| Crystal | System | Theory | Remark | Result |
|---|---|---|---|---|
| Mo(C6H6)2/SiH3CH3 thermal ALD process for MoSi2 on Si-terminated hexagonal MoSi2(10-11) | doses: 10 Pa for 2 s then 100 Pa for 10 s, with 5 s purges | a mean-field microkinetic model on r2SCAN+rVV10//rev-vdW-DF2 (worse than guessing on published processes) | this model missed its lab check; the model has no sink for the precursor's carbon, so any that stays limits growth; no growth of MoSi2, with solid SiC favoured; that may be false, as this functional puts deposition too far uphill; the lack of growth may be false, as a ligand can't leave in the model | net Mo GPC at 200 °C 0.00 atoms/nm²; net Si GPC at 200 °C 0.00 atoms/nm² |
| MoF6/SiH3N(CH3)2 thermal ALD of Mo5Si3 (MoF6 dosed first) on Si-terminated Mo5Si3(110) | doses: 10 Pa for 2 s then 100 Pa for 10 s, with 5 s purges | a mean-field microkinetic model on RPBE//rev-vdW-DF2 (worse than guessing on published processes) | this model missed its lab check; some by-products' volatility is assumed; saturation is unsure, as dense layers rebuild the surface; self-limited growth, off the film's composition | net Mo GPC at 300 °C 1.1 atoms/nm²; net Si GPC at 300 °C 2.1 atoms/nm² |
| Mo-on-Mo(321) thermal ALD with a Mo(EtPh)2 dose ahead of each H2O dose | doses: 10 Pa for 2 s then 100 Pa for 10 s, with 5 s purges, PhEt: ethylbenzene | a mean-field microkinetic model on r2SCAN+rVV10//rev-vdW-DF2 (worse than guessing on published processes) | this model missed its lab check; every site acts as a step edge in the model; the precursor already loosens a ligand as it lands; the model has no sink for the precursor's carbon, so any that stays limits growth; saturation is unsure, as dense layers rebuild the surface; no growth of Mo, with solid MoO2 favoured; that may be false, as this functional puts deposition too far uphill | net Mo GPC at 200 °C 0.016 atoms/nm² |